β-GaAlO3 [C2/m], +2.4% biaxial strain in the (010) plane
functional: DFT-PBE
atomic volume: 10.8 Å3/atom

ZrTa5CN5 [#156]
functional: DFT (LDA)
remark: doubtful: it includes the strain energy of another functional's geometry
ΔE_f: -1.40 eV/atom